Computed values

compound	space group	system	method	remark	result
monoclinic RbK2CrF8	P2/m	-	r2SCAN+U	-	electrons per atom (filled shells, Rb 4p) 6.0; band centre from the valence band top (filled shells, Rb 4p) -8.13 eV; electrons per atom (filled shells, K 3p) 6.0; band centre from the valence band top (filled shells, K 3p) -10.27 eV; electrons per atom (filled shells, Cr 3d) 3.7; band centre from the valence band top (filled shells, Cr 3d) -3.22 eV
tetragonal TaFeRh2	P4/mmm	-	r2SCAN + spin-orbit coupling	-	magnetic anisotropy constant -0.80 MJ/m³; magnetic anisotropy energy -0.29 meV per magnetic atom
CsVSe2S	P-1	-	HSE06	-	calculated band gap 1.4 eV
tetragonal La3Ni2O6	I4/mmm	-	r2SCAN+U	-	bulk over shear modulus 2.34; longitudinal sound speed 5.71 km/s; transverse sound speed 2.98 km/s; mean sound speed 3.33 km/s; Debye temperature 411 K; minimum lattice thermal conductivity 1.1 W/(m K)
ferroelectric LiNbO3	-	As atom occupying a Nb lattice site, at the chemical potential limit most favorable to the defect	r2SCAN with HSE06 band edges	-	formation energy with Fermi level in mid gap 1.46 eV
jeremejevite Al6(BO3)5F3	-	conduction electrons	r2SCAN + spin-orbit coupling	-	Seebeck coefficient at 600 K (doping 1e+21 per cm³) -21 μV/K
trigonal KInBr3	P-3	conduction electrons	HSE06 + spin-orbit coupling	-	Seebeck coefficient at 300 K (doping 1e+21 per cm³) -15 μV/K
tetragonal CaCo2GeAs	I4mm	-	r2SCAN	The state that began with all its spins parallel has moments of quite other sizes, and lies 10 meV per spin above this order in r2SCAN, which is far less than in the model. So its spins don't follow the model, and none of these values can be relied on	Neel temperature 127 K; mean field temperature 198 K; Curie Weiss temperature -179 K; magnon bandwidth 207 meV; fastest magnon speed 98 km/s